Calculated properties

At the ωB97M-V/SMD//B3LYP-D4 with 12 explicit outer waters level, aqueous [TeO(C6H5O7)(OH)3]²⁻ (octahedral, singlet, ligand bound by 1 alcohol O and 1 carboxyl O, protonated at carboxyl O; ligand, in any protonation state: citrate) shows a net IAO charge on the outer-sphere waters of -0.47 e.
According to optB88-vdW on rev-vdW-DF2 geometries, an ordered monolayer of the thiol C10H5F17S (R-SH → RS* + ½ H2, R = 1H,1H,2H,2H-perfluorodecyl) on bare Ir(111) (2.24 molecules per nm², 1 per cell) (remark: not checked against measurements; noisy by about 0.05 eV) has a bare-surface work function Φ0 of 5.77 eV.
According to optB86b-vdW on r²SCAN geometries, Mg diffusion via vacancies in trigonal ditantalum nitride [P-31m, No. 162] (substituting for Ta, as a complex with a vacant Ta site) (remark: the same calculation in r2SCAN missed its lab check) has an activation energy of diffusion at a fixed vacancy concentration of 3.68 eV.
At the DFT-HSE06 level, H_i near the a-La2O3/a-SiO2 interface (depth of 3.5 Å in amorphous SiO2 from interface 2, 1 O neighbor(s) in charge state +1, 1 Si neighbor(s) in charge state -1) (remark: one site in one model; shallow levels aren't counted; includes a wider rearrangement of the stack; its depth differs with its charge) shows a most stable defect charge state with the Fermi energy at the amorphous La2O3 valence-band edge of 1 e and a stable defect charge for the Fermi level at the bottom of the conduction band of amorphous La2O3 of -1 e.
According to ωB97M-V/C-PCM//B3LYP-D4, the aqueous cleavage of the Si-O bond of Si(OH)2F-OSiH3 (a cluster model of SiO2) by HF (6 further explicit waters, etchant at 1 mol/L, associative path) (remark: this method missed its lab check) has a Gibbs free energy of association of the separated reactants into the reactant complex at 25 °C of 24.8 kJ/mol, a Gibbs free energy change at 25 °C from the separated reactants to transition state 1 (Si-F bond-forming step) of 45.6 kJ/mol, a relative Gibbs energy of intermediate 1 (adduct, 25 °C, separated reactants = 0) of 24.7 kJ/mol, a free energy of the hydrogen-transfer transition state TS2 with respect to the isolated reactants at 25 °C of 40.2 kJ/mol, a Gibbs free energy of the second intermediate (adduct) relative to the separated reactants at 25 °C of 35.1 kJ/mol and a G_rel of the 3rd TS (Si-O bond-breaking step, T = 25 °C, zero at isolated reactants) of 34.7 kJ/mol.
According to HSE06-D3(BJ)//r²SCAN+rVV10 with a ωB97M-V cluster correction, the etch step (*Si)SiBr3 + H(g) → *Si• + SiHBr3(g) (H• breaking the last Si-Si back bond) on H-terminated Si(111) (one H per surface Si atom) (A_cell = 1.15 nm²) (remark: not checked against measurements) has an energy of reaction for infinitely separated reactants and products of -0.64 eV, a ΔE_rxn from isolated reactants to adsorbed products (before desorption) of -1.09 eV and an E_des of the gaseous product of 0.45 eV.
At the DD-PBE0 on HSE06 geometries level, Be on Ga's site next to a vacancy of Ga in wurtzite GaN [P63mc] (charge -2, spin 1, about C1 symmetry, nucleus: Ga with 4 N at 1.93 to 1.97 Å, 1.93 Å from the atom with the most spin) shows a ⁶⁹Ga quadrupole coupling constant of -11.9 MHz and a net unpaired spin inside the atomic Voronoi polyhedron of -0.001 electrons.
According to rev-vdW-DF2 + harmonic transition-state theory, phosphorus in-diffusion at Pd(111) (1.7 × 10¹⁴ P atoms/cm², from the preferred adsorption site to the preferred site up to 2.15 Å below the surface) (remark: not checked against measurements) has a rate constant at 200 °C expressed as log₁₀(k/s⁻¹) of 1.1, a rate constant at 300 °C expressed as log₁₀(k/s⁻¹) of 3.1 and a rate constant at 400 °C expressed as log₁₀(k/s⁻¹) of 4.6.
According to r²SCAN+rVV10, a CuInP2S6-type monolayer of CuLaP2S6 (uniform polarization reversal at fixed lattice, starting with the dipole pointing down, s is the path length over all atoms) (remark: not checked against measurements) has an electrostatic potential jump across the slab at s = 0.28 Å, top minus bottom vacuum of 0.00 V, an electrostatic potential jump across the slab at s = 0.56 Å, top minus bottom vacuum of 0.00 V, an electrostatic potential jump across the slab at s = 0.84 Å, top minus bottom vacuum of -0.02 V, an electrostatic potential jump across the slab at s = 1.14 Å, top minus bottom vacuum of -0.06 V, an electrostatic potential jump across the slab at s = 1.43 Å, top minus bottom vacuum of -0.05 V and an electrostatic potential jump across the slab at s = 1.7 Å, top minus bottom vacuum of 0.00 V.
At the DFT-PBEsol level, the band of the Si-O stretch of OH bonded to In and Si (mixed with the motion of the slab's own bonds; one mode per cell) at the reacting site before the step In-O-H* + HfCl4 → In-O-HfCl3* + HCl (earlier: InMe3 binds at O-H and loses Me as CH4, then H2O replaces the grafted group's Me with OH, releasing CH4 (twice)) on hydroxylated (101) face of α-cristobalite SiO2 with 4.9 OH nm⁻² present as single silanols (1.6 nm² per periodic cell) (remark: not checked against measurements) shows an infrared band strength per cell for out-of-plane polarisation of 0.3 km/mol.
At the DFT-r2SCAN level, C diffusing interstitially in orthorhombic rhodium silicide [Pnma, No. 62] (rate-limiting transition state for 3D diffusion, C with 2 Si and 2 Rh neighbors) shows a partial charge on carbon from Bader analysis of -1.70 e and a carbon atomic volume V from Bader partitioning of 11.1 Å³.
At the rev-vdW-DF2 level, solid Fe(C13H9)(C5H5) (C13H9 has SMILES c1ccc2c(c1)cc1cccc[c-]12) (molecular crystal, space group Cmc21, 2 formula units per primitive cell) (remark: this method missed its lab check on differences between like compounds; probably too high, as the crystal has no thermal expansion or disorder; a very soft mode may overstate the entropy and pressure) shows a ΔS_sub(298 K, 1 bar) of 212 J/(mol K).
At the DFT-HSE06 level, an As–Be defect pair (As_C–Be_C) in diamond (carbon) (charge 0, spin 1/2, about C3v symmetry, nucleus: Be with 3 C at 1.62 Å and 1 As at 1.89 Å, part of the defect, 1.89 Å from the atom with the most spin) shows an isotropic ⁹Be HFCC a_iso of -52.4 MHz, an axial component b of the beryllium-9 hyperfine tensor (A∥ = A_iso + 2b) of -1.47 MHz, an e²qQ/h (⁹Be) of 2.20 MHz, an asymmetry parameter of the electric-field-gradient (EFG) tensor of 0.00, a net unpaired spin inside the atomic Voronoi polyhedron of 0.127 electrons and a Ns↑ − Ns↓ in the atom's PAW sphere of 0.033 electrons.
At the LAK on r²SCAN geometries level, an O atom (bonded to 3 In and 1 Ga; 3.03 Å from the defect) at an O vacancy (charge 0; the missing O was bonded to 4 In; nearest metals In at 1.7 Å, In at 2.3 Å, In at 2.6 Å, In at 2.7 Å and Ga at 2.9 Å) in amorphous In-Ga-O with In:Ga = 3:1 (remark: such values missed their lab check; a learned potential made the glass; it may ionize in a larger cell) shows a C_Q (e²qQ/h) of ¹⁷O of 1.77 MHz.
According to collision-limit rate theory on r²SCAN-D4//ωB97X-D3(BJ), the gas-phase ligand exchange Sc(Me-amd)Cp2 + AlCl3 → Sc(Me-amd)CpCl + AlCpCl2 (Me-amd: N,N'-dimethylacetamidinate) (remark: not checked against measurements; no saddle was found, and the real rate may be far lower; the pair may be trapped as a complex) has a common logarithm of an upper bound on the second-order rate coefficient in cm³ molecule⁻¹ s⁻¹ at 100 °C in the infinite-pressure limit of -10.9, a common logarithm of an upper bound on the second-order rate coefficient in cm³ molecule⁻¹ s⁻¹ at 200 °C in the infinite-pressure limit of -10.3, a common logarithm of an upper bound on the second-order rate coefficient in cm³ molecule⁻¹ s⁻¹ at 300 °C in the infinite-pressure limit of -10.0 and a common logarithm of an upper bound on the second-order rate coefficient in cm³ molecule⁻¹ s⁻¹ at 400 °C in the infinite-pressure limit of -9.8.
According to DFT-PBEsol, hexagonal titanium diboride [P6/mmm, No. 191] (AlB2-type, (0001)[1-100] shear, other stress components relaxed) has a τ_true at shear strain γ = 1.4% of 3.86 GPa, a τ_true at shear strain γ = 3.5% of 9.60 GPa, a τ_true at shear strain γ = 7% of 18.7 GPa, a τ_true at shear strain γ = 10.5% of 27.1 GPa, a τ_true at shear strain γ = 14% of 34.1 GPa and a τ_true at shear strain γ = 17.5% of 39.9 GPa.
At the DFT-r2SCAN level, a Sc–vacancy defect pair (Sc_Hf–V_O) in ferroelectric orthorhombic hafnium oxide (lowest-energy configuration for each charge state) (remark: not checked against measurements) shows a relaxation volume in charge state 0 of -0.6 Å³.
According to r²SCAN+rVV10 + harmonic transition-state theory on rescaled rev-vdW-DF2 geometries and vibrations, boron in-diffusion at Cu(110) (B areal density 1.8 nm⁻², from the energetically preferred site in the top 2.15 Å to that 2.15–4.3 Å below the surface) (remark: not checked against measurements; a host atom moved far off its site) has a rate constant at 200 °C expressed as log₁₀(k/s⁻¹) of 1.3, a rate constant at 300 °C expressed as log₁₀(k/s⁻¹) of 3.3 and a rate constant at 400 °C expressed as log₁₀(k/s⁻¹) of 4.7.
According to DD-PBE0 on HSE06 geometries, Fe incorporated on the Si sublattice in zinc blende silicon carbide (3C polytype, charge +1, spin 1/2, about D2d symmetry, nucleus: Si with 4 C at 1.88 to 1.91 Å, 3.1 Å from the atom with the most spin, mean of 8 alike) (remark: the ground state is unsure; may be spin-contaminated) has a net unpaired spin inside the atomic Voronoi polyhedron of 0.002 electrons.
According to r²SCAN+rVV10, ZnEt2 adsorbed on β-Si3N4(0001) with 6.0 Si-H and 6.0 NH per nm² (adsorbed as the whole molecule, 0.67 per square nanometre) has a shortest non-bonded adsorbate Zn to surface H distance of 2.26 Å and a largest Zn-C bond length change upon adsorption of 0.014 Å.
According to PBEsol with a finer k-mesh on r²SCAN+rVV10 geometries, an orthorhombic (Pca2_1) Hf0.5Zr0.5O2(111) ferroelectric capacitor with Ru(0001) electrodes at zero bias (6 cation planes thick, ordered alloy, hcp Ru strained to fit the film, abrupt single-domain model, polarization counted from cubic fluorite, with Ge in place of all the outermost cations at its top interface) (remark: not checked against measurements) has an areal energy difference ΔE/A (polarised up minus polarised down) of -0.39 J/m2.
At the DD-PBE0 on HSE06 geometries level, Nb on Sn's site next to a vacancy of Sn in rutile SnO2 [P42/mnm] (charge -2, spin 1/2, about C1 symmetry, nucleus: Sn with 6 O at 1.94 to 2.10 Å, 4.73 Å from the atom with the most spin) (remark: the isotropic part lacks core polarization) shows an a_iso(¹¹⁹Sn) of 12.9 MHz and an anisotropic ¹¹⁹Sn hyperfine coupling constant b (A∥ = a + 2b) of -1.12 MHz.
According to optB88-vdW//rev-vdW-DF2, H2O2(ad) → 2 OH(ad) on Rh(111) (CO precoverage: 9.9 nm⁻²) (slab cell with a surface area of 1.01 nm²) (remark: the same calculation in rev-vdW-DF2 missed its lab check on clean surfaces' barriers; the clean surface's value is doubtful) has a change in apparent activation energy relative to the clean surface, both measured from the gas phase of 0.03 eV.
According to LAK with a full core hole on r²SCAN geometries, an O atom (neighbours In at 2.12 Å (which has 5 O), In at 2.17 Å (5 O), In at 2.22 Å (6 O)) in amorphous In-Zn-O with In:Zn = 5:1 (quenched sample no. 6, free of defects, convolved with a 1 eV broadening function, energies calibrated on the observed peak of ZnO) (remark: not checked against measurements; a learned potential made the glass) has an absolute height of the 1st of 2 peaks in the oxygen K-edge absorption spectrum of 1.19 Mb and a cross section at the 2nd of 2 maxima in the O K-edge NEXAFS of 0.68 Mb.
According to r²SCAN+rVV10//rev-vdW-DF2, C2H2* splitting into 2 CH* on Si-terminated Mo3Si(110) precovered with 11.8 N per nm² (slab cell with a surface area of 1.35 nm²) (remark: the same calculation in rev-vdW-DF2 missed its lab check on clean surfaces' barriers; the surface itself rearranges; the layer rearranges into a higher form than its reference, and a lower one may exist; the layer has a lower arrangement that the search missed; the layer rearranges into a lower form than its reference; may include a further rebuilding of the surface) has an activation barrier relative to the adsorbed reactant of 1.06 eV and a reverse barrier referenced to the products adsorbed separately of 2.34 eV.
At the DFT-HSE06 level, Ga vacancy near the pseudomorphic Al0.25Ga0.75N/GaN(0001) interface (6.1 Å into the Al0.25Ga0.75N from interface 2, the N-face (000-1) of GaN against Al0.25Ga0.75N, site bonded to 4 N) (remark: one site in one model; a broken-symmetry spin state; this method missed its lab check) shows a disproportionation energy U_eff for 2 D^q → D^(q+1) + D^(q−1), q = 0 of 0.71 eV.
At the DFT-r2SCAN level, Ge on In's site next to Si on In's site in bixbyite In2O3 [Ia-3] (charge +2, C1 symmetry, local vibrational mode: the 5th highest of 5 found about its light atoms, mostly of atoms other than the defect's Si) (remark: its lab check passed, but had no case like this) shows a harmonic wavenumber ν̃ of 688 1/cm and a harmonic LVM frequency ω with ³⁰Si instead of ²⁸Si as the defect Si atom of 686 1/cm.
According to r²SCAN+rVV10//rev-vdW-DF2, NiCl2 adsorbed on the I-precovered (5.2 nm⁻²), Ni/Si-terminated NiSi(111) surface (slab cell with a surface area of 1.16 nm²) (remark: the same calculation in rev-vdW-DF2 missed its lab check on clean surfaces; the layer rearranges into a higher form than its reference, and a lower one may exist; it may split as it lands) has an adsorption energy E_ads (negative = bound) of -2.72 eV and an adsorption energy relative to that on the clean surface (positive = destabilized) of 1.34 eV.
According to ωB97M-V/C-PCM//B3LYP-D4, the aqueous cleavage of the Ge-Si bond of Ge(SiH3)(OH)F-SiH3 (a cluster model of SiGe) by OH⁻ (3 further explicit waters, etchant at 1 mol/L, associative path) (remark: this method missed its lab check) has a Gibbs free energy of association of the separated reactants into the reactant complex at 25 °C of -1.2 kJ/mol, an activation free energy ΔG‡ from the isolated reactants to TS1 at 25 °C (H transfer with formation of the Ge-O bond) of 4.4 kJ/mol, a relative Gibbs energy of intermediate 1 (adduct, 25 °C, separated reactants = 0) of -23.5 kJ/mol, a G(TS2) − G(separated reactants) for the Ge–Si bond-breaking step at 25 °C of 61.9 kJ/mol, a ΔG of the second intermediate vs. separated reactants (bond broken, new group bound to the center, 25 °C) of 55.3 kJ/mol and a Gibbs energy ΔG of transition state 3 (hydrogen transfer step) with respect to infinitely separated reactants at 25 °C of 63.3 kJ/mol.
According to DFT-r2SCAN, a free-standing 3.04 nm thick (112) film of TaP [I41md] (28 atomic layers, unlike faces with the top one Ta-terminated) (remark: this method missed its lab check on elements' work functions; magnetic here, unlike the bulk, perhaps spuriously) has a mean work function φ (upper and lower surfaces) of 4.15 eV.
At the DFT-HSE06 level, Ru on Mg's site in MgAl2O4 spinel [Fd-3m] (remark: the carriers may be the host's own; a charge may not be stable) shows an upper limit of the stable charge-state range of 3 e.
At the PBEsol with a finer k-mesh on r²SCAN+rVV10 geometries level, a shorted capacitor of polar (Pca21) Hf0.5Zr0.5O2 (001) between O-ended RuO2(100) electrodes (8 cation planes thick, ordered alloy, rutile RuO2 strained to fit the film, abrupt single-domain model, polarization counted from cubic fluorite, with 1/2 H added for each outermost cation at its top interface) (remark: not checked against measurements; an electrode reconstructed; an energy is sensitive to spin) shows an areal energy difference ΔE/A (polarised up minus polarised down) of 0.32 J/m2.